1. Ti2CrCoPt2Al2 (space group P-4m2): r²SCAN elastic constant (C11) 335 GPa, elastic constant (C12) 87.5 GPa, elastic constant (C13) 143 GPa, elastic constant (C33) 272 GPa, elastic constant (C44) 118 GPa, elastic constant (C66) 72.4 GPa
2. Ru2PtGa3 (space group Cmmm, No. 65): r²SCAN elastic constant (C44) 85.7 GPa, elastic constant (C55) 103 GPa, elastic constant (C66) 117 GPa
3. Co2Ni5Pt5 (space group C2/m): r²SCAN elastic constant (C11) 330 GPa, elastic constant (C12) 201 GPa, elastic constant (C13) 176 GPa, elastic constant (C22) 300 GPa, elastic constant (C23) 189 GPa, elastic constant (C33) 323 GPa
4. La2ZnGe (space group P21/m, No. 11): r²SCAN elastic constant (C44) 45.3 GPa, elastic constant (C55) 24.5 GPa, elastic constant (C66) 24.4 GPa, elastic constant (C15) 2.3 GPa, elastic constant (C25) 0.8 GPa, elastic constant (C35) 2.1 GPa